reduced-density amorphous InGaZnO4 (ρ = 4.75 g cm⁻³), In atom (with a share of the trapped electrons; neighbours O at 2.01, 2.18 and 2.21 Å; nearest metal In at 2.77 Å; 2.19 Å from the defect) at an O vacancy (charge 0; the missing O was bonded to 2 In and 1 Zn; nearest metals In at 2.1 Å, In at 2.2 Å, Zn at 2.5 Å, Zn at 2.8 Å and Zn at 3.6 Å) / HSE06 ΔSCF on r²SCAN geometries (remark: not checked against measurements; a learned potential made the glass) / core-level In 3d binding-energy shift (relative to its element's mean in the defect-free film): 0.07 eV